[HSE06] monoclinic hafnia, sulfur–hydrogen defect pair (S_O–H_i), most stable geometry for each charge state (remark: not checked against measurements): lowest principal value of the elastic dipole (positive if it expands the crystal) (charge +3, Fermi level at the valence band top) = 7.9 eV, middle principal value of the elastic dipole (positive if it expands the crystal) (charge +3, Fermi level at the valence band top) = 14.8 eV, highest principal value of the elastic dipole (positive if it expands the crystal) (charge +3, Fermi level at the valence band top) = 23.0 eV